Calculated properties

## acetic acid adsorbed on bare Si0.5Ge0.5(100), with buckled dimers (p(2×2)), undissociated, 0.82 molecules/nm²
r²SCAN+rVV10 results
remark: this method missed its lab check; one random arrangement of the alloy
adsorption energy (negative if bound): -1.42 eV

## CH3CH2OH adsorbed on Cl-precovered Rh(111) with 6.0 Cl atoms per nm², slab area 1.01 × 10⁻¹⁴ cm² per cell
RPBE//rev-vdW-DF2 results
remark: the same calculation in rev-vdW-DF2 missed its lab check on clean surfaces
adsorption energy (negative if bound): 0.00 eV
change in adsorption energy from the clean surface (positive if weaker): -0.05 eV

## CHF3/a-InGaZnO4, clean amorphous surface, undissociated, 0.86 molecules/nm²
RPBE-D3//r²SCAN+rVV10 results
remark: not checked against measurements; one small patch, and a learned potential made the glass
adsorption energy (negative if bound): -0.47 eV

## bare Ru(0001), C atom (in C2H6In; bonded to 3 H and In; one of 2 alike) of the adsorbed product of the step InMe3 → InMe2* + Me*, coverage 0.99 per nm²
RPBE ΔSCF on r²SCAN+rVV10 geometries results
remark: not checked against measurements; the product may have lower forms
core-level C 1s binding-energy shift (relative to C bonded to 3 H and In in gaseous InMe3, after adding the adsorbate-free surface's work function): -1.56 eV

## gas-phase dissociative ionization e⁻ + AlCl(NEt2) → Al(NEt2)⁺ + Cl + 2 e⁻
B2GP-PLYP-D3(BJ)//ωB97X-D3(BJ) results
remark: not checked against measurements
thermochemical threshold energy at 0 K: 10.91 eV

## a-SiO2 with an OH site density of 4.1 sites/nm², reaction O-H* + Ru(dmbd)(CO)3 → O-Ru(CO)3(dmbd·H)* (Ru(dmbd)(CO)3 = tricarbonyl(2,3-dimethylbutadiene)ruthenium) at a full inhibitor layer of (dimethylamino)trimethylsilane (bound by SiMe3(NMe2) + H* → SiC3H9* + C2H7N; 2.8 per nm²), less one molecule per cell,, 10 Pa gas pressure, 1.45 nm² cell
transition-state theory on r²SCAN+rVV10 results
remark: not checked against measurements; one patch of a glass that a learned potential made; the slab has a lower form; with estimated vibrations
Arrhenius activation energy of the reaction from the adsorbed state (250 °C): 2.16 eV
log10 of the prefactor of the reaction from the adsorbed state in s⁻¹ (250 °C): 11.1
log10 of the rate constant of the reaction from the adsorbed state in s⁻¹ (250 °C): -9.7
log10 of the reverse rate constant in s⁻¹ (250 °C): 1.4
log10 of the forward rate per site in s⁻¹, ignoring the reverse reaction (250 °C): -18.9

## an isolated pair of neutral Kr and Ba atoms, lowest electronic state found, relative to the separate atoms
scalar-relativistic MP2 results
remark: not checked against measurements
interaction energy (1.5 Å apart): 50.11 eV
interaction energy (1.6 Å apart): 36.09 eV
interaction energy (1.8 Å apart): 19.05 eV
interaction energy (2 Å apart): 10.12 eV
interaction energy (2.2 Å apart): 5.351 eV
interaction energy (2.4 Å apart): 2.809 eV

## OH-terminated α-Al2O3(0001) with a bridging-OH coverage of 15.3 per nm², reaction O-AlMe(OiPr)* → O-AlMe(OH)* + MeCH=CH2 (alkene elimination; following O-H* + AlMe2(OiPr) → O-AlMe(OiPr)* + CH4; the grafted Al is bonded to one O and one OH of the surface), slab model with a 1.37 nm² lateral cell
transition-state theory on HSE06-D3(BJ)//r²SCAN+rVV10 results
remark: not checked against measurements
log10 of the rate constant of crossing the barrier in s⁻¹ (100 °C): -15.5
log10 of the rate constant of crossing the barrier in s⁻¹ (200 °C): -9.6
log10 of the rate constant of crossing the barrier in s⁻¹ (300 °C): -5.6
log10 of the rate constant of crossing the barrier in s⁻¹ (400 °C): -2.9